{"compound": "monoclinic ordered Hf0.25Zr0.25Ti0.5Te2", "space_group": "C2/m, #12", "method": "DFT-LDA", "remark": "doubtful: it includes the strain energy of another functional's geometry", "energy of mixing from ZrTiTe4 and HfTiTe4 in the P2/m structure [meV/atom]": -0.049}